First-principles data

ScTi2O4N [Cmcm] by DFT (r2SCAN) → bulk modulus B0 192 GPa
Au2GaSb [P-6m2] by DFT (r2SCAN) → bulk modulus B0 91 GPa
Pt13V8O42 [C2/m] by r²SCAN+U → bulk modulus B0 182 GPa
Rb2Al4SnTe8 [C2] by DFT (r2SCAN) → bulk modulus B0 15 GPa
LiCu5AgBe3 [P4mm] by DFT (r2SCAN) → bulk modulus B0 105 GPa
Zn4SeS3 [Amm2] by DFT (r2SCAN) → bulk modulus B0 68 GPa
SnAs2 [Pnma] by DFT (r2SCAN) → bulk modulus B0 30 GPa
LiAl2Ti2NbO10 [Amm2] by DFT (r2SCAN) → bulk modulus B0 152 GPa
Mg2HfIr2Au [P4/mmm] by DFT (PBEsol) → bulk modulus B0 135 GPa
CsHf3Bi4Sb [P3m1] by DFT (r2SCAN) → bulk modulus B0 24 GPa
Lu2CrTh3O12 [Cmmm] by DFT (r2SCAN) → bulk modulus B0 172 GPa
Lu3Mn5O14 [R-3m] by r²SCAN+U → bulk modulus B0 212 GPa